Calculated properties

formula & space group & system & functional & remark & result \\
\hline
Ta$_{5}$W & Cmmm & (010) surface plane, slab thickness = 13.8 Å & r2SCAN meta-GGA & - & near-Fermi-level density of states (DOS, window half-width ≈ 0.2 eV) 1.183 states/eV per atom \\
Co$_{2}$PtNi$_{2}$ & C2/m & (001) surface plane, slab thickness = 4.0 Å & HSEsol & doubtful: it includes the strain energy of another functional's geometry & specific surface energy 2.3 J m-2 \\